Compound  System  Theory  Remark  ⁶⁷Zn C_Q [MHz]  Asymmetry parameter of the nuclear quadrupole interaction
melt-quenched amorphous InGaZnO$_{4}$ (quench rate 270 K/ps)  Zn atom (neighbours O at 1.90, 2.04 and 2.12 Å; H at 1.66 Å; nearest metal Ga at 2.79 Å; 1.66 Å from the defect) at an O vacancy holding one H (charge +1; as H on metal; the missing O was bonded to 1 In and 3 Zn; nearest metals Zn at 1.9 Å, Zn at 1.9 Å, Zn at 2.3 Å, In at 2.4 Å and Ga at 3.6 Å)  LAK on r2SCAN geometries  such values missed their lab check; a learned potential made the glass; the sign means little, as η is near 1  -25.7  0.92